Simulation summary

Q: What does r2SCAN give for orthorhombic Ag3Pd4 (space group Immm)?
A: The modulus of elasticity in shear is 48 GPa and the Young's modulus is 129 GPa.

Task: estimate the r2SCAN+rVV10 result for hexagonal MoN2Zr (space group P6_3/mmc).
Answer: modulus of elasticity in shear 129 GPa and Young's modulus 337 GPa